r2SCAN meta-GGA run on Ag3Sb (space group Pmm2) finished: density of states within about 0.2 eV of the Fermi energy = 0.285 states/eV per atom, average v_F = 9.478 10⁵ m/s
DFT (PBE) run on TaWN2 (space group P3m1), +3% (0001) biaxial strain finished: a-axis length = 3.156 Å, cell length c = 6.028 Å, D_calc = 12.55 g/cm^3, mean nearest-neighbour (NN) spacing = 1.974 Å, shortest Ta–X distance (X in the first shell) = 1.984 Å, largest Ta–ligand distance in the first coordination shell = 2.085 Å